DFT results

1. BaMgZn2Ga2 (space group P-3m1), (11-20)-oriented surface, slab thickness = 8.8 Å: rev-vdW-DF2 work function 3.63 eV
2. SrMgPd2Ga (space group I-4m2), (100)-oriented surface, slab thickness = 6.3 Å: HISS+SOC work function 3.60 eV
3. Zr2NbBi (space group P4/mmm), (110) surface, 12.9 Å film: DFT (PBEsol) work function 4.13 eV
4. NbMn4P2 (space group P42/mnm), (001)-oriented surface, slab thickness = 3.6 Å: r2SCAN meta-GGA work function 4.47 eV
5. Ta2W9Mo (space group P-3m1), (10-10) surface, 3.9 Å film: r2SCAN meta-GGA work function 4.25 eV
6. MnCoNi2 (space group I4/mmm), (100) surface, 5.2 Å film: N12 work function 4.31 eV
7. Hf2TaS3Se3, vanadium substitutional on Ta in a sheet, 25% V substitution: v2-sregTM (remark: doubtful) work function 5.14 eV
8. VMo2, (010) film, about 11 Å thick ({110} on the underlying cubic axes), with Nb for the outermost V: DFT (PBEsol) work function 4.65 eV